DFT results

YPd2Au8, (100) film, about 7 Å thick (on the ordered crystal's own axes), with Ag for the outermost Au
functional: DFT (r2SCAN)
work function Φ: 4.51 eV

AuAl in P6₃/mcm, (0001) slab, film 7.1 angstroms in thickness
functional: r²SCAN+SOC
work function Φ: 4.65 eV

CoNiB in Fdd2, (010) slab, film 9.2 angstroms in thickness
functional: r²SCAN-L
work function Φ: 5.22 eV

PtNi₃ in C2/m, (010) slab, film 3.9 angstroms in thickness
functional: hybrid DFT (HSE06)
work function Φ: 4.37 eV

ZrTi₃N₄ in I4/mmm, (100) slab, film 10.8 angstroms in thickness
functional: DFT (LDA)
work function Φ: 3.10 eV

YPdAs in P6₃mc, (112̄0) slab, film 6.4 angstroms in thickness
functional: DFT (PBEsol)
work function Φ: 3.94 eV

Y₄RuNi₃ in P4/mmm, (110) slab, film 9.5 angstroms in thickness
functional: SOGGA
work function Φ: 3.31 eV

HfS2, N substituting for S in a sheet, 1 in 24
functional: DFT (PBEsol)
remark: doubtful
work function Φ: 6.57 eV

Ti2NbSn in Cmcm, (010) surface, 9.6 Å film
functional: DFT (r2SCAN)
work function Φ: 4.45 eV

CoPt₂Al₄ in R3̄m, (0001) slab, film 20.3 angstroms in thickness
functional: DFT (r2SCAN)
remark: doubtful
work function Φ: 4.27 eV

rutile molybdenum dioxide, (110) slab, film 13.1 angstroms in thickness
functional: DFT (r2SCAN)
work function Φ: 4.37 eV
experiment: MoO2 (P21/c): work function 5.9 eV (photoemission spectroscopy)

Rh2ZnB in Cmcm, (110) surface, 5.6 Å film
functional: DFT (PBEsol)
work function Φ: 4.38 eV

Pd₅Au₄Ag₂ in P1̄, (010) slab, film 4.8 angstroms in thickness
functional: hybrid DFT (HSE06)
work function Φ: 5.11 eV

RbK₂PtO₄ in I4̄m2, (100) slab, film 12.7 angstroms in thickness
functional: hybrid DFT (HSE06)
work function Φ: 4.85 eV

Ni₂Cu in I4₁/amd, (001) slab, film 15.7 angstroms in thickness
functional: DFT (PBEsol)
work function Φ: 4.97 eV

Sc₂Sb, (101) film, ≈7-Å-thick layer
functional: DFT (r2SCAN)
work function Φ: 2.50 eV